When V_Cu^× (12-fold site) in tetragonal Mg3PdCu8 (P-4m2, tetragonal) (24-atom cell) is calculated with PBEsol, the D(E) averaged from about 0.4 eV below to about 0.4 eV above EF is 0.348 states/eV per atom.